First-principles data

Formula  Symmetry  Case  Method  Substitutional energy [eV]
TiGeO4  Pmmm, no. 47  substitutional gallium impurity at the titanium site (site 1 of 2), 1 in 8  DFT-r2SCAN  5.80